Calculated properties

ωB97M-V//r2SCAN+rVV10 with a CCSD(T) cluster correction predicts that the reaction O-SiMe2(NMe2)* + H → O-SiMe(NMe2)(CH2)* + H2 (hydrogen abstraction by a radical; following O-H* + SiMe2(NMe2)2 → O-SiMe2(NMe2)* + HNMe2; the grafted Si is bonded to one O of the surface) on hydroxylated (101) surface of α-cristobalite SiO₂, 4.9 OH nm⁻², all single silanols (surface supercell of 1.63 nm²) (remark: not checked against measurements) has a reactant adsorption energy (negative if bound) of 0.00 eV, a reaction energy ΔE, separated reactants → separated products of -0.04 eV, a pre-desorption reaction energy, from separated reactants to adsorbed products of -0.12 eV and an energy needed to release the adsorbed product into the gas phase of 0.08 eV.
PBEsol on r2SCAN geometries predicts that Ru interstitial migration in W (Pm-3n, cubic) (remark: the same calculation in r2SCAN missed its lab check) has a highest saddle-point energy relative to the substitutional solute of 7.40 eV.
scalar-relativistic PBE0 gives an isolated system of one neutral argon atom and one neutral osmium atom (collision: head-on, energy: CM frame, electronic state: lowest found) (remark: not checked against measurements) a distance of closest approach at 300 eV of 0.840 Å, a distance of closest approach at 1000 eV of 0.605 Å and a distance of closest approach at 3000 eV of 0.4277 Å.
r2SCAN predicts that a Ga atom (bonded to 4 O; 2.61 Å from the defect) at interstitial H (charge +1; as a hydroxyl; nearest metals In at 2.6 Å, Ga at 2.6 Å, In at 2.7 Å, Ga at 2.8 Å and In at 2.8 Å) in amorphous In-Ga-Zn oxide (In:Ga:Zn = 2:1:1) (remark: such values missed their lab check; a learned potential made the glass; the sign means little, as η is near 1) has a nuclear quadrupole coupling constant C_Q of ⁷¹Ga of -19.3 MHz and an asymmetry parameter η of the electric field gradient tensor of 0.93.
r2SCAN+rVV10 gives MoF6 adsorbed on bare Mo(110) (coverage 0.89 per nm², intact) (remark: at best metastable, as a reacted form is lower in r2SCAN+rVV10) a deformation energy of the surface of 0.20 eV, an adsorbate distortion energy of 3.28 eV, an interaction energy between the deformed adsorbate and the deformed surface of -6.91 eV and a non-local van der Waals contribution to the adsorption energy of -0.42 eV.
r2SCAN+rVV10 predicts that an MFM capacitor of tetragonal (P4mm) BaTiO₃ (001) with its VN(001) top and bottom electrodes shorted (17 cation planes thick, ending in TiO2, rock-salt VN strained to fit the film, abrupt single-domain model, planes counted from the interface that the polarization points away from) (remark: not checked against measurements) has an out-of-plane polar cation–anion displacement δ_z in cation plane 1 of 0.17 Å, an out-of-plane polar cation–anion displacement δ_z in cation plane 2 of 0.11 Å, an out-of-plane polar cation–anion displacement δ_z in cation plane 3 of 0.15 Å, an out-of-plane polar cation–anion displacement δ_z in cation plane 4 of 0.13 Å, an out-of-plane polar cation–anion displacement δ_z in cation plane 5 of 0.14 Å and an out-of-plane polar cation–anion displacement δ_z in cation plane 6 of 0.12 Å.
ωB97M-V//ωB97X-D3(BJ) predicts that the gas-phase DEA channel Si(NH₂)₂ + e⁻ → Si(NH₂) + NH₂⁻ (remark: not checked against measurements) has a 0 K thermochemical limit for the reaction of 3.67 eV.
r2SCAN ΔSCF gives an In atom (neighbours O at 2.07, 2.07, 2.13, 2.18 and 2.20 Å; nearest metal Zn at 3.08 Å) in amorphous mixed oxide of indium, gallium and zinc in the atomic proportions 2:1:2 (defect-free, melt-quenched sample 4) (remark: not checked against measurements; a learned potential made the glass) an E_B(In 3d) − ⟨E_B(In 3d, defect-free film)⟩ of 0.21 eV.
r2SCAN gives wurtzite GaN alloyed with Ca and Zr at 8.33% and 8.33% of the cation sites, respectively ((0001) film, +2% epitaxial strain, one Ga₄₀Ca₄Zr₄N₄₈ SQS supercell, single-domain state) (remark: the same calculation in r2SCAN+rVV10 missed its lab check) a d33,f along the film normal of 5.53 pm/V.
HSE06 on r2SCAN geometries predicts that an In atom (bonded to 6 O; to 5 O without the defect; 3.35 Å from the defect) at an O vacancy (charge +2; the missing O was bonded to 3 In and 1 Zn; nearest metals Zn at 1.7 Å, In at 2.2 Å, In at 2.3 Å, Ga at 3.1 Å and Ga at 3.3 Å) in InGaZnO₄ in the amorphous state (remark: such values missed their lab check, which had only other elements; a learned potential made the glass; includes a lasting rearrangement of the glass) has a nuclear quadrupole interaction constant C_Q(¹¹⁵In) of 218 MHz.
r2SCAN predicts that the intrinsic stacking fault on (111) in Pt (Fm-3m) (under 3% compressive strain along the plane's normal, counting the work against that constant stress) (remark: rough) has a normal displacement across the fault (positive for expansion) of 0.07 Å.
HISS gives Cᵢ in monoclinic HfO₂ (net magnetization 0 μB (q = +2), 1 μB (q = +1)) (remark: such values missed their lab check) a spectral width of the emission at T = 0 K (e⁻ capture, initial q = +2) of 0.55 eV.
HSE06 predicts that a missing S atom in an unsupported single layer of 2H-MoS₂ under an in-plane biaxial tensile strain of 4% has an equilibrium charge state at midgap of 0.00 e, a highest stable charge state of 0.00 e and a lowest accessible stable charge state q of -1 e.
rev-vdW-DF2//r2SCAN+rVV10 predicts that EtNH2 adsorbed on Si(100)-(2×1), with one Cl on each dimer atom (coverage 0.85 per nm², intact) (remark: not checked against measurements) has an adsorption energy, negative when adsorption is favourable of -0.46 eV.
scalar-relativistic PBE0 predicts that an isolated system of one neutral cadmium atom and one neutral hafnium atom (classical trajectories on the repulsive branch of the lowest potential curve found, at the stated c.m. energy) (remark: not checked against measurements) has a cross section for momentum transfer at an energy of 100 eV of 5.28 Å², a cross section for momentum transfer at an energy of 300 eV of 3.39 Å², a cross section for momentum transfer at an energy of 1000 eV of 1.98 Å² and a cross section for momentum transfer at an energy of 3000 eV of 1.12 Å².
HSE06 gives V(P) in zincblende InP (charge +2, spin 1/2, about C3v symmetry, nucleus: In with 4 P at 2.55 to 2.59 Å, 3.98 Å from the atom with the most spin, mean of 6 alike) (remark: this charge is never the stable one; the isotropic part lacks core polarization) a ¹¹⁵In hyperfine A-tensor eigenvalue with the smallest absolute value of 29.8 MHz, an intermediate-magnitude principal value of the ¹¹⁵In hyperfine tensor of 30.4 MHz and a ¹¹⁵In HFC tensor principal value of greatest magnitude of 36.3 MHz.
ωB97X-D3(BJ) predicts that gaseous SiH3(Me-amd)⁻ (doublet, anion of: (N,N'-dimethylacetamidinato)silane) (remark: the ion is at best metastable) has a maximum Hirshfeld spin population on a single terminal H atom bonded to the central Si of 0.01 and a Hirshfeld spin population on the N,N'-dimethylacetamidinato ligand of 0.94.
ωB97M-V/C-PCM//B3LYP-D4 predicts that the aqueous-phase hydrolysis of the Si-O linkage by H₃O⁺ in the Si(OSiH₃)₂(OH)-OSiH₃ cluster representing SiO₂ (3 additional explicit H₂O, etchant at 1 mol L⁻¹, associative reaction path) (remark: this method missed its lab check; probably too high, as the hydronium must stay beside the bond) has an activation free energy at 25 °C (largest rise from the reactants or any earlier minimum) of 95.2 kJ/mol and a log10 of the pseudo-first-order Eyring rate constant per bond in s⁻¹ at 25 °C and 1 mol/L etchant of -3.9.
RPBE on r2SCAN geometries gives the antiphase boundary on (112) in CoAl (Pm-3m, cubic) (R = 1/2[11-1], after in-plane sliding away from the ideal structure) (remark: the same calculation in r2SCAN missed its lab check) a planar fault energy of 1212 mJ/m².
r2SCAN ΔSCF on r2SCAN+rVV10 geometries predicts that an N atom (bonded to 3 C, and to Ru of the surface) of intact adsorbed NEt3 on adsorbate-free Ru(0001) (areal coverage of 0.99 per square nanometer) (remark: not checked against measurements) has a core-level N 1s binding-energy shift (relative to N bonded to 3 C in gaseous NEt3, after adding the adsorbate-free surface's work function) of 0.77 eV, an initial-state part of the N 1s shift (relative to N bonded to 3 C in gaseous NEt3, after adding the adsorbate-free surface's work function) of 3.30 eV and a final-state (screening) part of the N 1s shift (relative to N bonded to 3 C in gaseous NEt3, after adding the adsorbate-free surface's work function) of -2.53 eV.
HSE06 on r2SCAN+rVV10 geometries predicts that arsenic-doped 2H-MoS₂ (P63/mmc) at a doping level of 7.7×10²⁰ atoms/cm³ (2.08% S-site substitution) (layered crystal in bulk form, neutral dopant superlattice, r2SCAN+rVV10 cell parameters of the undoped host, SOC excluded) (remark: this method missed its lab check) has a calculated band gap change of the undoped host at the same hole concentration in a jellium background of -0.056 eV, a hole optical effective mass (undoped host, same hole concentration, jellium background) of 0.774 m₀ and an unscreened ħω_p (undoped host, same hole concentration in jellium) of 1.17 eV.
rev-vdW-DF2 gives the reaction (CH3)3CNH2* → (CH3)3CNH* + H* on N/Ti-terminated TiN(100) (remark: this method missed its lab check) an activation energy from the adsorbed reactant of 1.05 eV and an energy of the activated complex relative to the reactant in the gas phase of -0.01 eV.
rev-vdW-DF2//r2SCAN+rVV10 predicts that TiCl₄ on a fluorinated rutile TiO₂(110) slab with 5.2 terminal and 5.2 bridging F per square nanometre (coverage 0.87 × 10¹⁴ cm⁻², molecular state) (remark: not checked against measurements; depends on the slab's thickness; the surface is metastable, as it has a lower form) has an adsorption energy, negative when adsorption is favourable of -0.27 eV.
HSE06 gives an O vacancy near the interface of amorphous HfO2 on amorphous In3GaZn2O8 (0.7 Å into the amorphous In3GaZn2O8 from interface 2, at a site bonded to 1 Hf + 3 In, Fermi level at the VBM of amorphous In3GaZn2O8, against O2 molecules) (remark: one site in one model; not checked against measurements) an E_f (q = +1) of 1.50 eV and an E_f (q = 0) of 3.60 eV.